First-principles data

Cu3Au-type TaIr₃, at 4 GPa
functional: PET-MAD-S 1.6 (machine-learned potential)
lowest Γ-point phonon frequency excluding acoustic modes (imaginary reported as negative): 139.9 cm^-1

TiAu₂Cd (space group Fm-3m)
functional: PET-OMat-S (machine-learned potential)
G_Hill: 31.95 GPa
Young's modulus (Voigt–Reuss–Hill average): 88.07 GPa
C11: 134.4 GPa
C12: 113.7 GPa
C44: 64.81 GPa
Poisson's ratio from the Hill-averaged bulk and shear moduli: 0.378

Ca₅Ga (space group P4/mmm)
functional: MACE-MPA-0 (machine-learned potential)
lowest Γ-point phonon frequency excluding acoustic modes (imaginary reported as negative): 56.08 cm^-1

Y₂ZrScP₂ (space group Immm), +0.8% biaxial strain in the (001) plane
functional: r2SCAN meta-GGA
computed energy gap: 0.0 eV